Simulation summary

Formula	Symmetry	System	Functional	Volume [Å³ per atom]
trigonal Pt3HfS8	P-3m1	(0001) in-plane biaxial strain of -3%	optB88-vdW	20
hexagonal GaFe3Si2	P6/mmm	(0001) in-plane biaxial strain of -0.8%	DFT (PBEsol)	13
triclinic PbAuAsO4	P-1	-	DFT (r2SCAN)	16
Sn3Sb2	P-3m1	-	DFT (PBEsol)	30
orthorhombic In2NaI3	Immm	-	DFT (r2SCAN)	40
orthorhombic SnMnBaSb	Cmcm	-	DFT (PBEsol)	27
triclinic PbZr2Ca2GeO10	P1	-	DFT (LDA)	13
LaAuPd2	R3m	-	hybrid DFT (HSE06)	22